First-principles data

r²SCAN run on Bi2Pd (I4/mmm) finished: D(E) averaged from about 0.2 eV below to about 0.2 eV above EF = 0.426 states/eV per atom, average Fermi velocity = 8.385 10⁵ m/s
LDA run on AgCdGaHgTe4 (I-4) finished: modulus of rigidity (Hill average) = 17.01 GPa, E_Hill = 45.78 GPa, maximum zone-centre vibrational frequency of the computational cell = 198.8 1/cm, energy relative to the composition-weighted average of AgCd2GaTe4 and AgHg2GaTe4 in their I-42m forms = 0.671 meV per atom, Poisson's ratio (Hill) = 0.345, longitudinal sound velocity vl (polycrystalline) = 3.305 km s⁻¹
GGA-PBEsol run on CdS5Sr4 (I4/mmm) finished: incompressibility = 56 GPa
GGA-PBEsol run on Hg3MgSeTe3 (R3m) finished: incompressibility = 42 GPa
GGA-PBEsol run on Cd2BeZnS3Se (Pm) finished: electron effective mass m* = 0.16 m0
GGA-PBEsol run on AgAl4 (R-3m), [11-20] axis strained uniaxially by +2% finished: D(E) averaged from about 0.2 eV below to about 0.2 eV above EF = 0.331 states/eV per atom, ΔE vs. the undeformed cell = 2.613 meV per atom, tension-positive uniaxial stress = 2.336 GPa
HSE06 run on L12 Cu3Pd, under 4.5 GPa pressure (remark: without LO-TO splitting) finished: top zone-centre optical mode = 244 1/cm
GGA-PBEsol run on BiLiRuZr (F-43m) (remark: doubtful) finished: ε∞ (isotropic average) = 20.55, long-wavelength index of refraction (isotropic average) = 4.534